wurtzite ZnO [P6₃mc], C(O), charge +1, spin 3/2, about C3v symmetry, nucleus: Zn with 4 O at 1.96 to 1.98 Å, 3.8 Å from the atom with the most spin, mean of 3 alike
functional: PBEsol on HSE06 geometries
remark: this charge is never the stable one; the isotropic part lacks core polarization
isotropic part of the zinc-67 hyperfine coupling: -0.87 MHz
b(⁶⁷Zn) (hyperfine convention A∥ = a + 2b): 0.07 MHz